Calculated properties

compound	symmetry	case	method	remark	result
β-Si3N4	P63/m	interstitial Ag, net spin 0 μB at charge -1 and 1 μB at charge -2	r2SCAN meta-GGA	one charge is never the lowest (negative U); this method missed its lab check	transition level above valence band (-1/-2) 4.75 eV; transition level below conduction band (-1/-2) 0.23 eV
O-covered Ir(111) (0.25 ML, fcc sites, 2×2)	-	Cl atom (bonded to Cl) of intact adsorbed Cl2, coverage = 0.98/nm2	PBEsol ΔSCF on r²SCAN+rVV10 geometries	not checked against measurements; at best metastable, as a reacted form is lower	core-level Cl 2p3/2 binding-energy shift (relative to Cl bonded to Cl in gaseous Cl2, after adding the adsorbate-free surface's work function) -5.99 eV
amorphous InGaZnO4 (cooled at 3 K/ps)	-	O atom (bonded to 2 Ga and 2 Zn; to 2 Ga and 1 Zn without the defect; 3.68 Å from the defect) at interstitial H (charge -1; as a hydroxyl; nearest metals Ga at 2.4 Å, Zn at 2.5 Å, Zn at 2.6 Å, In at 2.7 Å and In at 2.8 Å)	r2SCAN meta-GGA	such values missed their lab check; a learned potential made the glass; metals trap two of the electrons, and in HSE06 such forms are almost never as stable as charge +1; includes a lasting rearrangement of the glass	quadrupole coupling C_Q of ¹⁷O 2.94 MHz; field-gradient asymmetry η 0.54
hexagonal N1 V1	P-6m2, #187	vacancy-mediated copper diffusion, replacing vanadium, with a vanadium-site vacancy as its partner	RPBE on r²SCAN geometries	not checked against measurements; a structure wasn't relaxed in its final electronic state; activation energies built on it missed their lab check	migration barrier (within the (001) plane) 2.26 eV; upper bound on the migration barrier (in all three dimensions) 2.88 eV; top of the highest hop in which the guest moves (above the lowest guest-vacancy pair) 1.20 eV
HfF4(100) slab	-	reaction Hf* + F* + CF3COOH(g) → Hf(CF3COO)* + HF(g) at a top Hf atom (originally bonded to 6 F), cell area 1.52 nm²	rev-vdW-DF2//r²SCAN+rVV10	not checked against measurements	reaction energy of the ligand's uptake -0.02 eV
amorphous In-Zn oxide (In:Zn = 1:3)	-	O atom (bonded to 4 Zn; 3.95 Å from the defect) at an O vacancy (charge +2; the missing O was bonded to 1 In and 3 Zn; nearest metals Zn at 1.7 Å, In at 2.0 Å, Zn at 2.6 Å, Zn at 3.1 Å and Zn at 3.2 Å)	r2SCAN meta-GGA	not checked against measurements; a learned potential made the glass; without the cell's charged background, about 0.2 eV higher per unit of positive charge; with the core hole its sign may differ	initial-state O 1s binding-energy shift (relative to its element's mean in the defect-free film) 0.30 eV; initial-state O 1s binding-energy shift (relative to the same atom without the defect) 0.17 eV
gas-phase reaction e + InCl(PH3) → In(PH3) + Cl⁺ + 2e	-	-	r²SCAN-D4//ωB97X-D3(BJ)	not checked against measurements	thermochemical threshold energy at 0 K 17.47 eV
coherently strained Pd on Mo(100)	-	-	DFT (PBEsol)	the same calculation in r2SCAN+rVV10 missed its lab check on wetting	energy per atom to add monolayer 1 from the unstrained bulk metal (negative if it wets) -0.81 eV; energy per atom to add monolayer 2 from the unstrained bulk metal -0.14 eV; energy per atom to add monolayer 3 from the unstrained bulk metal 0.21 eV; change in surface energy from the first monolayer, against the bulk metal -1.32 J/m²; binding energy per atom of the first monolayer against free atoms (positive if bound) 5.25 eV; energy per atom to bury the first monolayer under the substrate's top layer 1.82 eV
2×1-reconstructed Si(100) slab with both atoms of every dimer singly H-terminated	-	Cl atom (in Cl3Sn; bonded to Sn; one of 3 alike) of reacted SnCl4 (split into Cl3Sn (on Si) and Cl (on Si)), coverage = 0.85/nm2	r²SCAN on r²SCAN+rVV10 geometries	other products may be lower	Bader charge of Cl (ground state) -0.56 e; Bader charge of Cl (with the core hole, counting its charge) 0.09 e; adsorbate's gain of Bader electrons with the core hole (which overstates the charge transfer) 0.32; range of the initial-state Cl 2p3/2 shifts over the like atoms (highest less lowest) 0.11 eV
cubic Al	Fm-3m, #225	under (110)[1-10] shear, all other stress components relaxed	r2SCAN meta-GGA	-	shear modulus (at small strain) 38 GPa
free-standing HfO2 slab (parent phase: polar orthorhombic Pca21, orientation: (100), cation layers: 4)	-	uncapped clean surfaces, c-axis polar	r²SCAN+rVV10	not checked against measurements	mean cation Bader charge in cation layer 1 (counted from the surface, mean of both faces) 2.59 e; mean cation Bader charge in cation layer 2 (counted from the surface, mean of both faces) 2.65 e
amorphous Al2O3 with 7.2 OH/nm²	-	reaction O-H* + AlMe3 → O-AlMe2* + CH4 (AlMe3 = trimethylaluminium) at a full inhibitor layer of acetic acid (bound by AcOH + OH* → C2H3O2* + H2O; 5.4 per nm²), less one molecule per cell,, 1.11 nm² supercell, gas pressure 10 Pa	transition-state theory on r²SCAN+rVV10	not checked against measurements; one patch of a glass that a learned potential made; the reference layer relaxed to a lower form; the slab has a lower form; with estimated vibrations	Arrhenius activation energy of desorption of the gaseous product (250 °C) 0.02 eV; log10 of the prefactor of desorption of the gaseous product in s⁻¹ (250 °C) 13.1; log10 of the rate constant of desorption of the gaseous product in s⁻¹ (250 °C) 12.9
w-Al0.67Sc0.33N(0001) capacitor (Mo(110) electrodes, shorted, V = 0)	-	8 cation planes thick, ordered alloy with zigzag chains of the rarer cation, bcc Mo strained to fit the film, abrupt single-domain model, with 1 N added for each outermost cation at its top interface, at the top electrode	RPBE on r²SCAN+rVV10 geometries	the same calculation in r2SCAN+rVV10 missed its lab check; an electrode reconstructed; includes any change in the interface's bonding	change in the electron barrier on polarization switching (pointing away from the electrode minus toward it) 0.07 eV
dissociative electron capture by gaseous SeO2Cl to give SeOCl + O⁻	-	-	B2GP-PLYP-D3(BJ)//ωB97X-D3(BJ)	not checked against measurements	thermochemical threshold energy at 0 K 0.99 eV
the reaction Cu(hfac)2* → Cu(CF3C(O)CC(CF3)O)(hfac)* + H* on Al-terminated θ-CuAl2(001) precovered with 3.8 C2H5 per nm²	-	1.83 nm² cell, hfac: hexafluoroacetylacetonate	harmonic transition-state theory on optB88-vdW//rev-vdW-DF2	the same calculation in rev-vdW-DF2 missed its lab check on clean surfaces' barriers; the barrier may be too high, as the path starts above the reactants' lowest state; the layer rearranges into a higher form than its reference, and a lower one may exist; may be too fast, as any rise to the separated fragments isn't counted	log10 of the reaction probability per collision from the gas (300 °C, if the layer doesn't block it) 0.0
Mo(110) with one Mo atom 4.4 Å below the surface replaced by Pd	-	-	BEEF-vdW on rescaled rev-vdW-DF2 geometries	the same calculation in rev-vdW-DF2 missed its lab check on pure metals	substitution energy (Pd taken from solid Pd, Mo returned to solid Mo) 0.93 eV
fluorinated anatase TiO2(101), with 10.3 F per nm²	-	reaction Ti* + 4 F* + 4 Al(CH3)3(g) → Ti vacancy + Ti(CH3)4(g) + 4 AlF(CH3)2(g) at a top Ti atom (originally bonded to 4 O and 2 F), cell area 1.16 nm²	ωB97M-V//r²SCAN+rVV10	r2SCAN+rVV10 missed its lab check on which materials etch	overall reaction energy per atom removed 4.09 eV
P42/nmc-phase Hf0.5Zr0.5O2 whose cation sites are 6.25% Lu and whose O sites are 1.56% vacant, the vacancies compensating the dopant	-	polar-phase (111) in-plane lattice, ε∥ = 0%, this phase in its lowest-energy epitaxial orientation, single quasirandom Hf15Zr15Lu2O63 supercell	r2SCAN meta-GGA	not checked against measurements	mean optical permittivity 4.84
α-cristobalite SiO2(101) with 4.9 single silanols per nm²	-	etch step (*O)2ZrF2 + HF(g) + H2O(g) → (*O)ZrF3···*OH + H2O(g) (HF adding across the Zr-O back bond, with H2O as the proton's relay; once the site has reacted with 1 HF; Zr in place of the reacting Si atom; the site also has a dative bond to *OH), 1.63 nm² cell	rev-vdW-DF2//r²SCAN+rVV10	not checked against measurements	reaction energy (from the separated reactants to the separated products) -0.66 eV; reaction energy (from the separated reactants to the separated products, at the best site found) -0.77 eV
additional N atom in a-MoN	-	mean of per-cell values, not corrected for tunneling	RPBE + harmonic transition-state theory on rescaled r²SCAN geometries and vibrations	not checked against measurements; the glass itself settled at a saddle, which makes this unsure; a most stable site has a host atom moved to another place, and a lower one may have been missed; one hop may have a higher saddle; the chain of hops may not join up in DFT; leaves out a cell with no converged saddle; exchange with the host's own atoms wasn't searched, and may be easier; for H in metallic glasses such barriers are mostly above the measured ones; a learned potential made the glass; may be off by several orders of magnitude	log10 of the diffusivity in m²/s (25 °C) -45.6; log10 of the diffusivity in m²/s (100 °C) -37.7; log10 of the diffusivity in m²/s (400 °C) -23.9
shorted MIM structure with cobalt-terminated CoAl(001) plates and a (001)-oriented P4mm KNbO3 insulator	-	17 cation planes with NbO2 outermost, CoAl (structure type CsCl) strained to the film's in-plane cell, sharp-interface monodomain model	r²SCAN+rVV10	this method missed its lab check; sensitive to the k-mesh; carriers spilled into the film in r2SCAN+rVV10, so barriers and fields reflect a pinned band edge, not the interface; includes any change in the interface's bonding	change in the electron barrier on polarization switching (pointing away from the electrode minus toward it) 0.83 eV; change in the electron barrier on polarization switching (pointing away from the electrode minus toward it, scaled to a thick film) 1.35 eV; effective screening length 0.159 Å
splitting of Al(CH3)F* into AlF* + CH3* on the mixed aluminum/iridium-terminated IrAl(110) surface	-	-	RPBE//rev-vdW-DF2	-	activation barrier from the adsorbed reactant 0.89 eV
α-Ga2O3	R-3c	Na on Ga's site, charge -2, no free-carrier scattering, 1e20 defects/cm³, averaged over directions	HSE06 (partly with r²SCAN force constants) + T-matrix and Boltzmann transport	the same calculation in r2SCAN missed its lab check on dopants that give free carriers	lattice thermal conductivity at 300 K (with only the defect's mass change) 14.4 W/(m K)
aluminum- and gadolinium-doped Pca2_1 ZrO2 with the two dopants on 6.25% and 6.25% of the cation sites respectively and 3.12% of the O sites vacant for charge compensation	-	stress-free, single Zr28Al2Gd2O62 special quasirandom structure, collective polarization reversal through the nonpolar tetragonal intermediate	r²SCAN+rVV10	not checked against measurements; a more distorted form of the stress-free polar phase is lower; the tetragonal structure is distorted; the reversed state isn't stable	barrier to reach the tetragonal phase 14.7 meV per formula unit